DFT results

An Ir-on-Hf substitution in monoclinic hafnium oxide (μ_tot(q = -4) = 1 μB, μ_tot(q = -5) = 0 μB, q = -5 in a metastable atomic configuration) was studied in HISS (remark: one charge is never the lowest (negative U); an unsure charge correction; such values missed their lab check), where its vertical photoionization energy (electron release from charge -5) equals 1.88 eV.